First-principles data

r²SCAN gives rhombohedral F6 Ge1 Hg2 (space group #160) a V/N of 19.8 Å3/atom. GGA-PBEsol gives trigonal Bi3 F18 Rb4 Tl5 (space group #143) a V/N of 21.2 Å3/atom. G0W0 with the Bethe-Salpeter equation (from r2SCAN) predicts that cubic F1 H1 Na6 Se2 (space group #225) (remark: estimated for the indirect exciton, with the direct one at 4.87 eV) has a calculated optical band gap (G0W0-BSE) of 4.64 eV. r2SCAN+rVV10 predicts that SrSnBi2 (space group P4/mmm) has a formation enthalpy of -0.46 eV atom⁻¹.